DFT results

| formula | system | theory | remark | result |
|---|---|---|---|---|
| hydroxylated α-cristobalite SiO₂(101) (single silanols, 4.9 OH/nm²) | N atom (in C6H20HfN3O3Sn; bonded to 2 C, Sn and Hf) of the adsorbed product of the step Hf-O-H* + Sn(NMe2)4 → Hf-O-Sn(NMe2)3* + HNMe2 (earlier: HfCl4 binds at O-H and loses Cl as HCl, then H2O replaces the grafted group's Cl with OH, releasing HCl (three times)), surface concentration Γ = 0.61 nm⁻² | r2SCAN on r2SCAN+rVV10 geometries | the product may have lower forms | N Bader charge (ground state) -1.27 e; final-state Bader charge of N, including the core-hole charge -1.20 e; adsorbate's uptake of Bader electrons in response to core ionisation (overstates the charge transfer) 0.12 |
| clean W(110) surface | reaction Hf(NMe2)4 → C8H23HfN4* + H* (by C-H scission; Hf(NMe2)4 = tetrakis(dimethylamido)hafnium) at a full inhibitor layer of hexamethyldisilazane (bound by SiMe3(NHSiMe3) → Si2C6H18N* + ½ H2; 2.0 per nm²), supercell area 1.48 nm², p_gas = 10 Pa | transition-state theory on optB88-vdW//r2SCAN+rVV10 | not checked against measurements; an unconfirmed saddle; the inhibitors move aside, over an unknown barrier; with estimated vibrations | log10 of the first-order rate constant for reaction of the adsorbed species, in s⁻¹, at 250 °C -1.4 |
| gas-phase reaction BH2(OEt) → BH(OEt) + H | - | a collision-limit estimate on r2SCAN-D4//PBE0-D3(BJ) | not checked against measurements | log10 of an upper bound on the high-pressure rate constant in s⁻¹ at 200 °C -28.9; log10 of an upper bound on the high-pressure rate constant in s⁻¹ at 300 °C -20.9; log10 of an upper bound on the high-pressure rate constant in s⁻¹ at 400 °C -15.2 |
| t-ZrO₂ (101) slab in vacuum (P42/nmc, 6 cation layers) | Miller indices refer to a 3.6 × 3.6 × 5.2 Å cell, 1×2 supercell, clean surfaces | one-shot HSE06 on r2SCAN+rVV10 orbitals and geometries | not checked against measurements | surface energy σ (mean of both faces) 1.1 J m⁻²; relative energy with the bulk monoclinic (P21/c) phase set to zero 362.0 meV per cation; total energy of the corresponding bulk phase relative to the bulk m-phase (P21/c) 96.6 meV per cation |
| reaction CCH₂CH₂CO* + O* → CCHCH₂CO* + OH* on the Ru(0001) surface | - | harmonic transition-state theory on optB88-vdW//rev-vdW-DF2 | the same calculation in rev-vdW-DF2 missed its lab check on barriers | base-10 logarithm of the per-site forward rate constant in s⁻¹ at 200 °C and unit coverages -3.6; base-10 logarithm of the per-site forward rate constant in s⁻¹ at 300 °C and unit coverages -0.7; base-10 logarithm of the per-site forward rate constant in s⁻¹ at 400 °C and unit coverages 1.3; log₁₀(k_−1/s⁻¹), reverse step, per site with θ = 1 for each reacting adsorbate, T = 300 °C 5.1 |
| interstitial O near the interface of amorphous Al2O3 on amorphous InGa3Zn2O8 | 0.9 Å into the amorphous InGa3Zn2O8 from interface 2, bonded to 1 Al + 1 Ga + 1 O at charge +2, bonded to 1 Ga + 1 In + 1 Zn at charge -2 | HSE | one site in one model; a metastable level; the glass itself may hold the carrier; this method missed its lab check | E(+1/0) − EV, with EV of amorphous Al₂O₃ 0.28 eV; E_CBM(a-Al₂O₃) − ε(+1/0) 5.16 eV |
| H/Ti₅Si₃(0001) adlayer system with atomic H on the mixed Si/Ti termination | 1.44 nm² surface supercell | harmonic free energies on RPBE//rev-vdW-DF2 | not checked against measurements; rough, and ignores reactions | equilibrium coverage at 200 °C and 10 Pa H₂ 2.1 per nm²; equilibrium coverage at 300 °C and 10 Pa H₂ 2.1 per nm²; equilibrium coverage at 400 °C and 10 Pa H₂ 2.1 per nm² |
| the gas-phase ion-pair formation e⁻ + B2Br4 → BBr2⁺ + BBr2⁻ + e⁻ | parent molecule: diboron tetrabromide | r2SCAN-D4//ωB97X-D3(BJ) | not checked against measurements | thermodynamic threshold energy at 0 K 9.83 eV |
| gaseous SbH2(SH)⁻ | doublet, anion of: dihydrido(sulfanyl)antimony | ωB97X-D3(BJ) | - | Sb Hirshfeld charge -0.24 e; Hirshfeld charge on each terminal H atom bonded to the central Sb -0.09 e; sum of Hirshfeld atomic charges over the SH fragment -0.57 e; Sb Hirshfeld spin population 0.67; Hirshfeld spin population per terminal H on the central Sb 0.01; Hirshfeld spin population on the sulfanyl ligand 0.30 |
| bare Cu(111) | reaction RuO4 → RuO3* + O* at a full inhibitor layer of butylphosphonic acid (bound by BuPO3H2 → PC4H10O3* + ½ H2; 5.4 per nm²), less one molecule per cell,, 1.48 nm² cell, gas at 10 Pa | transition-state theory on r2SCAN+rVV10 | not checked against measurements; from a constrained structure, not a true saddle; the adsorbed precursor is ionized, so this holds only at about one per cell; the inhibitors move aside, over an unknown barrier; the reference layer relaxed to a lower form; the top may be a constrained point on the way into the layer; with estimated vibrations | Arrhenius activation energy for reaction from the adsorbed state (250 °C) 0.50 eV; log10(A / s⁻¹) for the reaction from the adsorbed state at 250 °C 12.1; log10 of the first-order rate constant for reaction of the adsorbed species, in s⁻¹, at 250 °C 7.2; base-10 logarithm of the per-site forward rate in s⁻¹ at 250 °C, assuming no reverse reaction 3.4 |
| layered hexagonal Al₀.₆₇Sc₀.₃₃N doped with 8.33 cat% Y, held flat | +2% biaxial strain relative to the wurtzite phase's (0001) plane, one Al₂₈Sc₁₆Y₄N₄₈ SQS cell | r2SCAN+rVV10 | not checked against measurements | film energy relative to the wurtzite-type film 117.7 meV per formula unit |
| gaseous TeOBr2 | name: dibromooxotellurium | B2GP-PLYP-D3(BJ)//ωB97X-D3(BJ) | not checked against measurements | IP_vert 10.43 eV; adiabatic ionisation potential (AIP) 10.11 eV; vertical first electron affinity 1.15 eV; adiabatic EA 2.79 eV; vertical detachment energy of the anion 3.90 eV |
| corundum-type gallium(III) oxide | substitutional niobium on the gallium site | HSE | - | nearest-neighbour distance dNN of Nb (neighbour: O), charge +2 1.89 Å; distance of the Nb atom from the lattice site, charge +2 0.00 Å; nearest-neighbour distance dNN of Nb (neighbour: O), charge +1 1.90 Å; distance of the Nb atom from the lattice site, charge +1 0.06 Å; nearest-neighbour distance dNN of Nb (neighbour: O), charge 0 2.07 Å; distance of the Nb atom from the lattice site, charge 0 0.02 Å |
| the gas-phase reaction MoI2 → MoI + I | - | a collision-limit estimate on r2SCAN-D4//PBE0-D3(BJ) | not checked against measurements | log10 of an upper bound on the high-pressure rate constant in s⁻¹ at 200 °C -12.3; log10 of an upper bound on the high-pressure rate constant in s⁻¹ at 300 °C -7.4; log10 of an upper bound on the high-pressure rate constant in s⁻¹ at 400 °C -4.0 |
| Br atom loss from gaseous MnOBr₂ to form MnOBr | - | CCSD(T)//ωB97X-D3(BJ) | not checked against measurements; some of this molecule's thresholds have a large triples correction; spin-contaminated | bond dissociation energy at 0 K 2.35 eV |
| substitutional Cl at the O site in low-density amorphous InGaZnO₄ (ρ = 5.24 g/cm³) | - | r²SCAN | a learned potential made the glass; not checked against measurements | O vacancy filling energy standard deviation across sites (½Cl₂ as the source, initial charge 0, final charge +1, Fermi energy at the CBM) 0.45 eV; O vacancy filling energy standard deviation across sites (½Cl₂ as the source, initial charge +2, final charge +1, Fermi energy at the CBM) 0.52 eV |